DFT results

formula; space group; method; formation energy [eV/atom]; measured
CsTi3Bi3; C2/m; r2SCAN+rVV10; -0.39; -
GdMgZn2N16H32Cl8; P2/m; r2SCAN+rVV10; -0.55; -
Na3CuMgMo3O12; Ia-3; DFT (r2SCAN); -2.17; -
Sr3(AsO4)2; R-3m; r2SCAN+rVV10; -2.58; formation enthalpy -800.7 kcal/mol (single crystal, 298 K)
MgNiCu; Imma; DFT (r2SCAN); -0.13; -
GdIn7Se20; P2_1; r2SCAN+rVV10; -0.54; -
NbGeAs; Pnma; DFT (r2SCAN); -0.48; -
CaPtSiO5; P-1; DFT (r2SCAN); -2.24; -